Simulation summary

r2SCAN gives SrMg2Zn2 (C2/m) a wavelength of the dip in reflectivity of 530 nm and a reflectance at the dip of 59 %. r2SCAN gives La2ScPt3Si4 (P-4m2) a wavelength of the dip in reflectivity of 550 nm and a reflectance at the dip of 43 %. r2SCAN gives Sc4Ni2In5 (P2/m) a wavelength of the dip in reflectivity of 440 nm and a reflectance at the dip of 48 %. r2SCAN gives SrYS2 (R-3m) a wavelength of the dip in reflectivity of 500 nm and a reflectance at the dip of 3 %. r2SCAN gives Ru3Sn7 (Im-3m) a wavelength of the dip in reflectivity of 720 nm and a reflectance at the dip of 38 %. r2SCAN predicts that cubic Laves phase TmIr2 has a wavelength of the dip in reflectivity of 720 nm and a reflectance at the dip of 61 %. r2SCAN predicts that Ir3Te2Se4 (C2/m) has a wavelength of the dip in reflectivity of 720 nm and a reflectance at the dip of 42 %. r2SCAN gives LaCu2 (P6/mmm) a wavelength of the dip in reflectivity of 490 nm and a reflectance at the dip of 39 %.